## orthorhombic MgHgSe2 (space group Pmn21, #31)
DD-RSH-CAM with spin-orbit coupling results
computed Eg: 1.77 eV

## CsGdS4 (space group P4/nbm)
DFT-r2SCAN results
bulk modulus B: 43 GPa

## 2H-AuAlO2
Boltzmann equation in r2SCAN results
relative coherence contribution to the lattice thermal conductivity at 300 K (BTE, r2SCAN): 0.57 %
highest-to-lowest directional ratio of lattice thermal conductivity κl at 300 K obtained by solving the BTE with r2SCAN force constants: 1.11
lowest directional κL at 300 K (r2SCAN, phonon BTE): 35.78 W/m·K
mean ratio of phonon line width to phonon frequency at 300 K (DFT-BTE, r2SCAN): 0.79 %
isotropic average of the lattice thermal conductivity at 300 K at the r2SCAN level: 38.5 W/m·K

## HgZnSeS (space group R3m)
r2SCAN, at 300 K with vibrations results
r2SCAN volume at 300 K including vibrational effects: 24.45 Å^3/atom

## orthorhombic ScPt2Si (space group Cmcm, #63)
the Boltzmann equation for a metal (r2SCAN, scaled by Ziman's formula, with PBEsol's spin-orbit correction) results
Ziman resistivity ρe-ph at T = 77 K (r²SCAN plus SOC correction, if any): 6.31 μΩ·cm

## rhombohedral Sc2Fe3Ir (space group R-3m, #166)
Meep, on r2SCAN results
extinction ratio of the wire grid at 365 nm: 30.8 dB
pass-axis transmittance of the wire grid at 365 nm: 66 %

## rhombohedral Sc3Rh4 (space group R-3, #148)
r2SCAN+rVV10 results
bulk modulus B: 163 GPa

## α-ThSi2-type lanthanum disilicide
vdW-DF-cx results
magnetic moment: 0.00 μB/atom

## Zr5Zn4 (space group I4/mmm)
DFT-r2SCAN results
enthalpy of formation: -0.28 eV per atom

## trigonal Nb3Mo2 (space group P-3m1, #164)
r2SCAN+rVV10 results
cell volume per atom: 17.3 Å^3/atom

## Ti2Ni3Si (space group P63/mmc)
G₀W₀@r2SCAN results
inelastic lifetime τ of 2 eV electrons in the G0W0 approximation: 3.3 fs
λ_IMFP of electrons at an energy of 2 eV (G0W0): 0.7 nm
λ_IMFP of electrons at an energy of 5 eV (G0W0): 0.4 nm
G0W0 quasiparticle lifetime of holes 2 eV below the Fermi level: 4.3 fs
G0W0 hole inelastic mean free path at 2 eV: 0.78 nm

## tetragonal HfTe (space group P4/nmm, #129)
G₀W₀@r2SCAN results
inelastic lifetime τ of 2 eV electrons in the G0W0 approximation: 4.2 fs
λ_IMFP of electrons at an energy of 2 eV (G0W0): 1.9 nm
λ_IMFP of electrons at an energy of 5 eV (G0W0): 0.9 nm
G0W0 quasiparticle lifetime of holes 2 eV below the Fermi level: 5.8 fs
G0W0 hole inelastic mean free path at 2 eV: 1.2 nm

## RaSr3Zr4O12 (space group I4mm)
r2SCANh results
cell volume per atom: 14.3 Å^3/atom

## tetragonal ScMgMo (space group P4/nmm, #129)
anisotropic Eliashberg theory in r2SCAN results
Tc (anisotropic Eliashberg, r2SCAN, any SOC correction included): 0.1 K

## V (space group Im-3m)
DFT-r2SCAN results
lowest principal value of ρe-ph at 300 K from r2SCAN with any correction for spin-orbit interaction: 27.69 μΩ·cm

## orthorhombic Sr3Nb2O7 (space group Cmcm, #63)
r2SCAN, harmonic results
r2SCAN frequency of the lowest optical mode at Γ (negative values denote imaginary frequencies): 49 cm-1
highest zone-centre mode frequency from r²SCAN, neglecting LO–TO splitting: 739 cm-1
r2SCAN frequency of the softest cell-doubling mode (imaginary shown as negative): -33 cm-1
largest-magnitude imaginary frequency in the r2SCAN phonon spectrum (shown as negative, 0 if none): -33 cm-1
highest r2SCAN phonon frequency: 739 cm-1

## rhombohedral YBiSe3 (space group R3m, #160), wavelength: 850, thickness: 1500, diameter: 30, bias: 3, gap: HSE06, bands: hse06, hole mobility: 10, shift: 0.45
a photodiode's simulation (drift-diffusion from r2SCAN+rVV10 and HSE06, with an input set by hand) results
remark: with an input set by hand
photodiode 3 dB bandwidth: 1.53 GHz
quantum efficiency at a wavelength of 850 nm: 78 %
η × f_3dB: 1.18 GHz
saturation photocurrent density: 732.5 A/cm²

## cubic Ti3Zn2O (space group P4132, #213)
r2SCAN, quasi-harmonic to first order results
direction-averaged linear expansion coefficient αL(300 K) computed with the r2SCAN functional: 10.1 10⁻⁶/K
mean linear CTE (300–1000 K, r2SCAN): 11.2 10⁻⁶/K
thermodynamic Gruneisen parameter γth at T = 300 K from the r2SCAN meta-GGA: 1.62
αV BT (300 K, r²SCAN): 4.57 MPa/K

## Nb3Mo5 (space group Im-3m)
r2SCAN, for the best-conducting or the mean polarisation results
remark: above a zero of ε1 at 3.17 eV that is too damped to count
energy ħω_pl of the lowest plasma resonance (highest-conductivity or mean polarisation): 11.15 eV

## hexagonal Ba3SbBO3 (space group P63/mmc, #194)
r2SCAN+rVV10 results
bulk modulus B: 50 GPa

## ScCu2 (space group I4/mmm)
r2SCAN with the coupling to phonons results
electronic specific heat coefficient γ calculated with r2SCAN: 3.23 mJ/(mol K²)

## rhombohedral Fe4Zn (space group R-3m, #166), (12-35) surface
DFT-r2SCAN results
E_surf: 2.28 J/m2

## ZrAs (space group Fm-3m)
DFT-r2SCAN results
superconducting gap variation across the Fermi surface (r2SCAN, SOC-corrected where applicable): 68 %
clean-limit λL (r2SCAN, SOC-corrected where applicable): 45 nm
ξ_clean (r²SCAN, incl. spin-orbit coupling correction, if any): 72 nm
r2SCAN λ⟨ω²⟩ with spin-orbit correction where applied: 196 meV²
logarithmic moment ω_log of the Eliashberg spectral function at the r2SCAN level, after any spin-orbit correction: 12.5 meV

## monoclinic NbTe2 (space group C2/m)
optB86b-vdW results
crystallographic density Dx: 7.36 g/cm³
energy relative to the most stable decomposition products: -52 meV per atom
electronic DOS g(EF): 0.40 per eV per atom
measured: density 7.6 g/cm³

## tetragonal Ti3Cu2 (space group I4/mmm, #139)
DFT-r2SCAN results
magnetic moment: 0.00 μB/atom

## orthorhombic Zr4AlN2 (space group Cmcm, #63)
DFT-r2SCAN results
intrinsic resistivity at 300 K: 37.9 μΩ·cm

## tetragonal Fe5GaAl2 (space group P4/mmm, #123)
DFT-r2SCAN results
enthalpy of formation: -0.11 eV per atom

## orthorhombic Cs3KS4 (space group Immm, #71)
r2SCAN+rVV10 results
enthalpy of formation: -1.09 eV per atom

## rhombohedral Mn2FeTaO6 (space group R3, #146), (0001) surface
DFT-r2SCAN results
E_surf: 0.88 J/m2

## MnIr8 (space group I4/mmm), (411) surface
DFT-r2SCAN results
WF: 5.22 eV

## monoclinic Zr2Ni6Cu (space group C2/m, #12), (001) surface, spin-paired calculation
DFT-r2SCAN results
E_surf: 2.22 J/m2

## rhombohedral Pr5Bi4Te (space group R-3m, #166)
rev-vdW-DF2 results
crystallographic density Dx: 8.12 g/cm³
energy relative to the most stable decomposition products: 10 meV per atom
electronic DOS g(EF): 0.27 per eV per atom